Formula; Space group; Case; Theory; Remark; Result
substitutional F on the O site in amorphous In-Ga-O (In:Ga = 1:2); -; O site with d(O–Ga) = 1.82 Å and d(O–In) = 2.10, 2.21 Å in the defect-free cell, εF at CBM, μ = ½E(F2) and ½E(O2); HISS; "a learned potential made the glass; not checked against measurements; one site in one model; includes a lasting rearrangement of the glass"; formation energy in charge state -1 -0.01 eV
monoclinic arsenic telluride; -; Hf replacing As (HfAs), Wyckoff position 4i, 6-fold coordinated by Te, average bond length 2.87 Å; DD-RSH-CAM + a hydrogenic model with r2SCAN's band mass; "spin-orbit coupling matters here, and is left out; less sure for a partly filled d or f shell; this method missed its lab check"; "(+1/0) donor level above the valence band 0.61 eV; (+1/0) donor level below the conduction band 0.00 eV"
silicon (Si); -; complex of a substitutional C dopant and a substitutional Pt dopant (CSi–PtSi), charge -1, spin 1/2, about Cs symmetry, nucleus: Si with 4 Si at 2.35 to 2.37 Å, 3.8 Å from the atom with the most spin, mean of 2 alike; r2SCAN on HSE06 geometries; the isotropic part lacks core polarization; "²⁹Si isotropic hyperfine coupling constant -38.7 MHz; anisotropic part b of the silicon-29 hyperfine interaction (where A∥ = a + 2b) -3.47 MHz"
CaF2-type nickel disilicide; -; Sc replacing Ni (ScNi); PBEsol; not checked against measurements; isotropic elastic dipole (positive for lattice expansion) 19.8 eV
Ir(111), with a quarter layer of O in fcc hollows (2×2); -; "F atom (bonded to Ir of the surface; F-surface Ir 1.94 Å) of reacted NF3 (split into NO (with O from the slab, with no bond to the surface) and 3 × F (on Ir)), coverage 0.98 per nm²"; r2SCAN on r2SCAN+rVV10 geometries; other products may be lower; "net Bader charge of the fluorine atom in the ground state -0.56 e; net Bader charge of the core-ionized fluorine atom, core-hole charge included 0.01 e; Bader electrons gained by the adsorbate upon core-hole creation (overestimates the charge transfer) 0.48"
sudburyite (PdSb); P63/mmc; r2SCAN structure; r2SCAN+SOC; -; average Fermi velocity 9.44 ×10⁵ m/s
ZrO2(-111) (monoclinic, fluorinated surface, 18.0 F/nm²); -; ligand transfer F* + TiCl4 → Cl* + TiFCl3, which hands Cl to a top Zr atom (originally bonded to 5 F and 3 O), 1.33 nm² supercell; HSE06-D3(BJ)//r2SCAN+rVV10; "not checked against measurements; other bonds change too; the product has a lower form; the starting site has a lower form; the surface is metastable, as it has a lower form"; "ΔE (separated reactants → separated products) 0.90 eV; E_des(product) 1.55 eV"
MeSO3H adsorbed on bare W(110); -; undissociated, 0.88 molecules/nm²; rev-vdW-DF2; "the same calculation in r2SCAN+rVV10 missed its lab check; at best metastable, as a reacted form is lower in r2SCAN+rVV10"; E_slab+ads − E_slab − E_ads,free -1.01 eV
CF2/hydroxylated m-HfO2(-111), OH density 2.3 nm⁻² terminal and 2.3 nm⁻² bridging; -; undissociated, 0.76 molecules/nm²; RPA+rSE@PBEsol//r2SCAN+rVV10; "not checked against measurements; at best metastable, as a reacted form is lower in r2SCAN+rVV10; a bond of the surface opens"; E_slab+ads − E_slab − E_ads,free -1.36 eV
hexagonal La2O3; P-3m1; vacancy of O, charge +1, spin 1/2, on the O site with 6 La at a mean 2.73 Å, about D3d symmetry, nucleus: O with 4 La at 2.37 to 2.40 Å, 2.4 Å from the atom with the most spin, mean of 6 alike; HSE06; -; "¹⁷O hyperfine coupling (Axx + Ayy + Azz)/3 -1.18 MHz; anisotropic part b of the ¹⁷O hyperfine interaction (A∥ = a_iso + 2b) -0.28 MHz; ¹⁷O CQ -0.44 MHz; asymmetry of the EFG tensor 0.49; Voronoi atomic spin population ρ 0.002 electrons; p-orbital spin population in the atom's PAW sphere 0.001 electrons"
gas-phase reaction Si(NMe2)3(OiPr) → SiH(NMe2)3 + Me2CO; -; -; r2SCAN-D4//PBE0-D3(BJ); not checked against measurements; enthalpy of activation, ΔH‡, at T = 298 K for one step 268.8 kJ mol⁻¹
a-In–Ga–Zn–O with cation ratio In:Ga:Zn = 3:1:1; -; "O atom (bonded to 3 In and 1 Zn; 2.21 Å from the defect) at an O vacancy (charge +2; the missing O was bonded to 2 In and 2 Zn; nearest metals In at 2.0 Å, Zn at 2.3 Å, Zn at 2.3 Å, In at 3.0 Å and Zn at 3.4 Å)"; LAK on r2SCAN geometries; "such values missed their lab check; a learned potential made the glass; includes a lasting rearrangement of the glass"; ¹⁷O quadrupolar coupling constant C_Q -2.19 MHz
Sn + Xe system (two neutral atoms in free space); -; lowest state identified, spin-unrestricted SCF; scalar-relativistic PBE0; unlike r2SCAN's; net number of unpaired electrons at 0.7 Å 4
a-In–Ga–Zn–O with cation ratio In:Ga:Zn = 4:1:1; -; "O atom (bonded to 3 In; 2.77 Å from the defect) at an O vacancy holding one H (charge -1; as H on metal; the missing O was bonded to 3 In and 1 Zn; nearest metals Ga at 1.7 Å, In at 1.7 Å, In at 2.5 Å, In at 2.9 Å and Zn at 3.2 Å)"; r2SCAN; "not checked against measurements; a learned potential made the glass; metals trap two of the electrons, and in HSE06 such forms are almost never as stable as charge +1; without the cell's charged background, about 0.2 eV higher per unit of positive charge; with the core hole its sign may differ"; "initial-state oxygen 1s core-electron binding energy minus its mean value in the film without defects -0.71 eV; initial-state O 1s core-level binding energy shift relative to the same atom in the defect-free structure -0.03 eV"
In3AlAs4; P-43m; Ru on In's site, an ordered alloy; r2SCAN+rVV10 with HSE06 band edges + a polaron self-interaction correction; "spin-orbit coupling matters here, and is left out; less sure for a partly filled d or f shell"; "(+1/0) donor level above the valence band 0.71 eV; (+1/0) donor level below the conduction band 0.33 eV"
Lu-doped wurtzite GaN with Lu on 33.3% of cation sites; -; (0001) film, εxx = εyy = 0%, single SQS cell (Ga32Lu16N48); r2SCAN+rVV10; this method missed its lab check; "high-frequency dielectric constant perpendicular to the c axis 5.82; ε∞,∥ 5.95"